Within r2SCAN+rVV10, F atom adsorbed on the clean Rh(111) surface (coverage of 1.01 nm⁻²) is found to have a sum of the net atomic Bader charges over the adsorbate of -0.64 e, an adsorption-induced work function change of 0.16 eV and an absolute Hirshfeld spin moment of the adsorbate of 0.00 μ_B.
Within transition-state theory on optB88-vdW//r2SCAN+rVV10, the reaction Ru(PhEt)(Et-chd·H)* + H2 → RuH(PhEt)* + Et-chd·H2 on methylated amorphous SiO2 (a model of SiOCH), with 2.8 Si-CH3 and 1.4 OH per nm², carrying the product of O-H* + Ru(PhEt)(Et-chd) → O-Ru(PhEt)(Et-chd·H)* (in-plane cell area 1.45 nm², pressure of the gas 10 Pa) (remark: not checked against measurements; a higher saddle may lie on the way; a lower path may exist; an unconfirmed saddle; its electronic state is in doubt; one patch of a glass that a learned potential made; the slab may have a lower form; with estimated vibrations) is found to have a log10 of the net rate per site in s⁻¹ at 150 °C, ignoring competing reactions of -12.3, a log10 of the net rate per site in s⁻¹ at 250 °C, ignoring competing reactions of -9.4, a log10 of the net rate per site in s⁻¹ at 350 °C, ignoring competing reactions of -7.4 and a log10 of the net rate per site in s⁻¹ at 450 °C, ignoring competing reactions of -6.0.
Within optB88-vdW//r2SCAN+rVV10, the reaction [C2H5O]* + Hf(NMe2)4 → NMe2* + [C2H5O]Hf(NMe2)3 (Hf(NMe2)4 = tetrakis(dimethylamido)hafnium) at a full inhibitor layer of ethanol (bound by EtOH + OH* → C2H5O* + H2O; 5.6 per nm²) on Cu2O(100) with 5.6 bridging OH/nm² (model of native copper oxide) (1.43 nm² surface unit cell) (remark: not checked against measurements; a higher saddle may lie on the way; from a constrained structure, not a true saddle) is found to have a TS energy relative to separated reactants of 1.38 eV and an activation barrier from the adsorbed state of 2.17 eV.
Zn adatom on free-standing 1H-WS2 monolayer with a WS_3 vacancy cut from the upper face, one W removed with three of its S neighbours (binding site reached from above, in-plane periodic sheet, 77 atoms per cell excluding the adatom) was studied in HSE06+rVV10 on r2SCAN+rVV10 geometries, where its energy of the highest occupied state referenced to the atom-side vacuum level equals -5.98 eV and its lowest unoccupied eigenvalue aligned to the electrostatic vacuum potential on the atom's side equals -5.01 eV.